InP (space group F-43m) (in compression along [110], other stresses relaxed) was studied in r²SCAN, where its lateral strain in the [001] direction at 12% axial compression equals 5.7 %.

An O atom (bonded to 2 Ga and 2 Zn at 1.87 to 2.01 Å) in a-GaZnO (Ga:Zn = 1:2) (quenched sample no. 2, free of defects) was studied in LAK on r2SCAN geometries (remark: such values missed their lab check; a learned potential made the glass), where its C_Q(¹⁷O) equals 2.41 MHz.

Within ωB97M-V/SMD//B3LYP-D4, the first transition state in the aqueous cleavage of the Si-H bond of SiH2(SiH3)-H (a cluster model of silicon) by OH⁻ (3 further explicit waters, etchant at 1 mol/L, associative path; at this point: Si-O forms) is found to have a Wiberg bond order (WBO) of the silicon–hydrogen bond to the leaving group of 0.94, an IAO atomic charge at the Si centre of 0.44 e, a leaving H atom charge (IAO) of -0.15 e and a bond order (Wiberg) of the nascent Si–O bond of 0.16.

An O atom (neighbours Ga at 1.83 Å (which has 4 O), Zn at 1.92 Å (4 O), In at 2.17 Å (5 O), In at 2.63 Å (6 O); 2.9 Å from the defect) at an O vacancy (charge +2; the missing O was bonded to 2 In and 1 Ga; nearest metals In at 2.3 Å, Ga at 2.4 Å, In at 2.4 Å, In at 2.7 Å and Ga at 3.5 Å) in a-InGaZnO (In:Ga:Zn = 2:1:1) was studied in r2SCAN with a full core hole (remark: such values missed their lab check; a learned potential made the glass; includes a lasting rearrangement of the glass), where its defect-induced shift of the same atom's O K-edge onset equals 0.15 eV and its shift in the center of gravity of the O K-edge absorption relative to the same atom without the defect equals -0.29 eV.

Within RPBE, a single F adatom on bare TiN(100) (remark: not checked against measurements; the program warned about an electronic state) is found to have an adatom adsorption energy, E_ads = E(slab+atom) − E(slab) − E(atom) of -5.140 eV.

The point defect Ag_i in monoclinic ZrO2 was studied in HSE (remark: a lower state may be missing; less sure for a partly filled d or f shell; the host's gap may be too narrow; this method missed its lab check), where its (+3/+2) thermodynamic transition level above the valence band edge equals 1.29 eV, its (+3/+2) thermodynamic transition level below the conduction band edge equals 3.97 eV, its (+2/+1) thermodynamic transition level above the valence band edge equals 1.60 eV, its (+2/+1) thermodynamic transition level below the conduction band edge equals 3.67 eV, its (+1/-1) thermodynamic transition level above the valence band edge equals 4.64 eV and its (+1/-1) thermodynamic transition level below the conduction band edge equals 0.62 eV.

polar orthorhombic (Pca21) ZrO2 with Ce on 12.5% of the cation sites ((001) film at -2% biaxial strain, one quasi-random Zr28Ce4O64 cell) was studied in HSE06 on r2SCAN+rVV10 geometries (remark: not checked against measurements), where its calculated band gap (counting any defect levels) equals 3.99 eV.

Within r²SCAN, the Si adatom on the mixed Hf–Si termination of C49-phase HfSi2(001) (without surface reconstruction) (remark: this method missed its lab check on pure metals' adatoms; a lower path may exist; uses lower magnetic states in which it wasn't relaxed; this ideal face wouldn't be stable in equilibrium) is found to have an energy barrier to migration at right angles to [100] of 1.75 eV and an ETS − E(lowest metastable state) on the migration path across [100] of 1.33 eV.